crystal  space group  case  theory  remark  result
triclinic C3Se8  #2  at 0.5 GPa  DFT (LDA)  -  calculated smallest direct gap 1.137 eV
rhombohedral Sc2SeTe2  #166  -  r²SCAN+rVV10  -  calculated smallest direct gap 1.296 eV
monoclinic Pb5SnSeTe5  #6  -  GW (G0W0 from r²SCAN)  -  calculated smallest direct gap 0.671 eV
ordered GeSe0.5Te0.5  -  nanosheet, +1.5% biaxial strain in its plane  DFT-r2SCAN  doubtful: it relaxed to a cell whose proportions differ from the given one's by over 8%  calculated smallest direct gap 1.239 eV
monoclinic SrN6  #11  -  SOGGA11-X  -  calculated smallest direct gap 6.995 eV
In7AlSb8  Amm2  -  DFT-HSE06  -  calculated smallest direct gap 0.509 eV
stannite Cu2CdSiTe4  I-42m  +2.4% biaxial strain in the (110) plane, other dimensions held  DFT-HSE06  -  calculated smallest direct gap 1.095 eV; hole mass (harmonic mean over directions) 0.242 m_e; energy relative to the unstrained cell 10.98 meV/atom; mean in-plane stress, positive in tension 2.554 GPa
tetragonal Bi8O8Te3S  #123  +4.5% shear strain between [110] and [001]  DFT-HSE06  -  calculated smallest direct gap 1.353 eV
tetragonal MgPb3S4  #123  -  DFT-r2SCAN  -  calculated smallest direct gap 0.644 eV
PtS2Cl6  P-1  -  DFT (LDA)  -  calculated smallest direct gap 1.569 eV
monoclinic BeAs2  #15  -  rMS-RPBEl  -  calculated smallest direct gap 0.624 eV
B3AlSb4  Amm2  -  DFT-r2SCAN  -  calculated smallest direct gap 0.216 eV